{"compound": "orthorhombic K2CuBr3", "space_group": "#62", "method": "r2SCAN+rVV10", "pressure coefficient of the band gap dE_g/dP [meV/GPa]": 141, "computed volume deformation potential of the band gap a_V [eV]": -3.01, "computed direct-gap volume deformation potential a_V [eV]": -3.01, "bulk modulus of elasticity [GPa]": 21.3}
{"compound": "GdNiB5O10", "space_group": "P21/c", "method": "r2SCAN+U", "pressure coefficient of the band gap dE_g/dP [meV/GPa]": 13.2, "computed volume deformation potential of the band gap a_V [eV]": -2.17, "computed direct-gap volume deformation potential a_V [eV]": -3.47, "logarithmic volume derivative of the magnetic moment": 0.01, "bulk modulus of elasticity [GPa]": 164}
{"compound": "monoclinic ZnCrO3", "space_group": "#15", "method": "r2SCAN+U", "pressure coefficient of the band gap dE_g/dP [meV/GPa]": -8.1, "computed volume deformation potential of the band gap a_V [eV]": 1.43, "computed direct-gap volume deformation potential a_V [eV]": 1.38, "logarithmic volume derivative of the magnetic moment": 0.51, "bulk modulus of elasticity [GPa]": 175}
{"compound": "triclinic La5NiRe3O16", "space_group": "#2", "method": "r2SCAN+U", "pressure coefficient of the band gap dE_g/dP [meV/GPa]": -4.0, "computed volume deformation potential of the band gap a_V [eV]": 0.61, "computed direct-gap volume deformation potential a_V [eV]": 0.43, "logarithmic volume derivative of the magnetic moment": 0.10, "bulk modulus of elasticity [GPa]": 152}
{"compound": "rhombohedral MgIn2Se2S2", "space_group": "#166", "method": "r2SCAN+rVV10", "pressure coefficient of the band gap dE_g/dP [meV/GPa]": 49.1, "computed volume deformation potential of the band gap a_V [eV]": -1.64, "computed direct-gap volume deformation potential a_V [eV]": -1.60, "bulk modulus of elasticity [GPa]": 33.4}
{"compound": "triclinic C34H28Cl4Cu2N2O8", "space_group": "#2", "method": "r2SCAN+rVV10", "pressure coefficient of the band gap dE_g/dP [meV/GPa]": -99.0, "computed volume deformation potential of the band gap a_V [eV]": 1.15, "computed direct-gap volume deformation potential a_V [eV]": 1.12, "bulk modulus of elasticity [GPa]": 11.6}
{"compound": "monoclinic CaRuF5", "space_group": "#14", "method": "r2SCAN", "pressure coefficient of the band gap dE_g/dP [meV/GPa]": 7.2, "computed volume deformation potential of the band gap a_V [eV]": -0.36, "computed direct-gap volume deformation potential a_V [eV]": -0.08, "logarithmic volume derivative of the magnetic moment": 0.01, "bulk modulus of elasticity [GPa]": 50.2}
{"compound": "monoclinic Sr2RhTeO6", "space_group": "#12", "method": "r2SCAN", "pressure coefficient of the band gap dE_g/dP [meV/GPa]": 7.1, "computed volume deformation potential of the band gap a_V [eV]": -0.83, "computed direct-gap volume deformation potential a_V [eV]": -0.96, "logarithmic volume derivative of the magnetic moment": 0.24, "bulk modulus of elasticity [GPa]": 116}
{"compound": "triclinic ScSe2", "space_group": "#2", "method": "r2SCAN+rVV10", "pressure coefficient of the band gap dE_g/dP [meV/GPa]": -119, "computed volume deformation potential of the band gap a_V [eV]": 3.58, "computed direct-gap volume deformation potential a_V [eV]": 2.56, "bulk modulus of elasticity [GPa]": 30.1}
{"compound": "triclinic Li8TaO6", "space_group": "#2", "method": "r2SCAN", "pressure coefficient of the band gap dE_g/dP [meV/GPa]": -12.6, "computed volume deformation potential of the band gap a_V [eV]": 1.34, "computed direct-gap volume deformation potential a_V [eV]": 1.17, "logarithmic volume derivative of the magnetic moment": 0.19, "bulk modulus of elasticity [GPa]": 106}
{"compound": "Zr4O5N2", "space_group": "I4cm", "method": "r2SCAN", "pressure coefficient of the band gap dE_g/dP [meV/GPa]": 3.3, "computed volume deformation potential of the band gap a_V [eV]": -0.76, "computed direct-gap volume deformation potential a_V [eV]": -0.78, "bulk modulus of elasticity [GPa]": 228}
{"compound": "Cu3TaTeS3", "space_group": "R3m", "method": "r2SCAN", "pressure coefficient of the band gap dE_g/dP [meV/GPa]": -20.3, "computed volume deformation potential of the band gap a_V [eV]": 0.85, "computed direct-gap volume deformation potential a_V [eV]": 0.85, "bulk modulus of elasticity [GPa]": 41.9}